## Ti3CN2 (Immm), +1.2% biaxial strain in the (010) plane
r2SCAN results
longest distance from C to its first shell of neighbours: 2.139 Å
strain normal to the (010) plane: -0.490 %